Computed values

DFT-r2SCAN run on orthorhombic Mg3RuGa2 (No. 71) finished: shear modulus of elasticity = 40 GPa, Young's modulus (Y) = 102 GPa
DFT-r2SCAN run on Ti4WC4N (Cmcm) finished: shear modulus of elasticity = 218 GPa, Young's modulus (Y) = 526 GPa
DFT-r2SCAN run on monoclinic Na3AuGa4Si8O24 (No. 3) finished: shear modulus of elasticity = 69 GPa, Young's modulus (Y) = 177 GPa
DFT-r2SCAN run on rhombohedral PdZr8P4Se8 (No. 160) finished: shear modulus of elasticity = 30 GPa, Young's modulus (Y) = 77 GPa
DFT-r2SCAN run on tetragonal ScAl3N4 (No. 121) finished: shear modulus of elasticity = 90 GPa, Young's modulus (Y) = 233 GPa
r2SCAN+rVV10 run on Ba2La2Zn13 (I4/mmm) finished: shear modulus of elasticity = 20 GPa, Young's modulus (Y) = 52 GPa
DFT-PBEsol run on La3AsTe3 (P213) finished: shear modulus of elasticity = 35 GPa, Young's modulus (Y) = 88 GPa
DFT-PBEsol run on cubic ScZr6TaN8 (No. 225) finished: shear modulus of elasticity = 163 GPa, Young's modulus (Y) = 407 GPa
DFT-r2SCAN run on Lu2S3 (Ia-3) finished: shear modulus of elasticity = 32 GPa, Young's modulus (Y) = 84 GPa
r2SCAN+U+rVV10 run on rhombohedral BaNi2(AsO4)2 (No. 148) finished: shear modulus of elasticity = 48 GPa, Young's modulus (Y) = 120 GPa
r2SCAN+D4 run on triclinic FrLiAl4Sb2Te4 (No. 1) finished: shear modulus of elasticity = 20 GPa, Young's modulus (Y) = 51 GPa
r2SCAN+rVV10 run on orthorhombic Ga2SeS (No. 31) finished: shear modulus of elasticity = 14 GPa, Young's modulus (Y) = 38 GPa
r2SCAN+U run on Ca2Ti5O9 (P-1) finished: shear modulus of elasticity = 90 GPa, Young's modulus (Y) = 229 GPa
r2SCAN+rVV10 run on half-Heusler LiMgSb (No. 216) finished: shear modulus of elasticity = 30 GPa, Young's modulus (Y) = 72 GPa
r2SCAN+rVV10 run on monoclinic Rh2Si3Te3 (No. 7) finished: shear modulus of elasticity = 51 GPa, Young's modulus (Y) = 128 GPa
r2SCAN+rVV10 run on CsKSc8Ti2B16O4 (P2/m) finished: shear modulus of elasticity = 137 GPa, Young's modulus (Y) = 325 GPa